Calculated properties

Task: estimate the r²SCAN result for PbTlPt24Ni6 (space group P4/mmm).
Answer: formation enthalpy -0.07 eV/atom

Q: What does r²SCAN give for AcRh2Ge (space group Cmcm)?
A: The formation enthalpy is -0.68 eV/atom.

Task: estimate the r²SCAN result for face-centered cubic palladium (no spin).
Answer: formation enthalpy 0.01 eV/atom

Q: What does r²SCAN give for V3BiO9 (space group C2221)?
A: The formation enthalpy is -2.27 eV/atom.

Q: What does r²SCAN give for Ge2SiN4 (space group R-3)?
A: The formation enthalpy is -0.54 eV/atom.

Q: What does r²SCAN give for Ag2NiTi2 (space group I4/mmm)?
A: The formation enthalpy is -0.11 eV/atom.

Task: estimate the r2SCAN+rVV10 result for Hg9Cd9Zn2Te4S16 (space group P2).
Answer: formation enthalpy -0.50 eV/atom

Task: estimate the r2SCAN+rVV10 result for Ag3BF4Te (space group P-43m).
Answer: formation enthalpy -1.65 eV/atom